DFT results

r2SCAN run on CaAl2Se3S (Ccc2) finished: heat of formation = -1.46 eV per atom
TASK run on Zn2InGa3O8 (R-3m, #166) finished: calculated Eg^dir = 3.772 eV
MN15-L run on HgP2 (Pna2_1, #33), ε = +1.5% along [001], all other strain components zero finished: calculated bandgap energy = 1.54 eV
r2SCAN run on Mo3Cu (Cmmm, #65) finished: bulk modulus B = 234 GPa
LDA run on Y4AsSbBi2 (P2/m, #10) finished: volume per atom = 27.3 Å³ per atom
HSE06 run on RbBrF (I4/mmm, #139), at the lattice parameters of RbIF finished: mean distance to the closest neighbouring atom = 2.642 Å, avg. NN distance at the Br site (2 neighbors) = 2.517 Å
HSE06 run on HgMoF6 (R-3m, #166) finished: calculated bandgap energy = 0.92 eV
LDA run on rutile-type RuO2 finished: heat of formation = -1.51 eV per atom; vs experiment: formation enthalpy = -305 kJ/mol, or -1.054 eV/atom (tetragonal, 298 K)
PBEsol run on RuCuAl6 (Cmmm) finished: volume per atom = 14.9 Å³ per atom
r2SCAN run on Cs2SrMnBr6 (P-3m1) finished: calculated bandgap energy = 3.11 eV
HSE06 run on Na2Ta2SeS3 (P3m1) finished: calculated Eg^dir = 1.611 eV
r2SCAN run on MgZnYSi2 (Pmmm, #47) finished: density ρ = 4.191 g/cm3, mean distance to the closest neighbouring atom = 2.589 Å, avg. distance from Mg to its 8 NNs = 2.778 Å, avg. distance from Zn to its 8 NNs = 2.729 Å
r2SCAN run on Ba4SeTe3 (Pmmm, #47) finished: volume per atom = 42.2 Å³ per atom
MS2 run on BaPtP2 (P2/m, #10) finished: density of states within about 0.2 eV of the Fermi energy = 0.084 states/eV per atom
MACE-MPA-0+D3(BJ) (machine-learned potential) run on Lu2TaNbO8 (P2, #3) finished: Voigt–Reuss–Hill shear modulus = 64.84 GPa, Young's modulus (Voigt–Reuss–Hill average) = 170.4 GPa, highest zone-center phonon frequency of the computed cell = 785.1 1/cm, ν (Hill average) = 0.314, polycrystalline P-wave velocity = 5.208 km s⁻¹, transverse elastic wave velocity in the polycrystal = 2.710 km s⁻¹
mBEEF run on HfZrNb2Ge2 (I4mm) finished: volume per atom = 18.0 Å³ per atom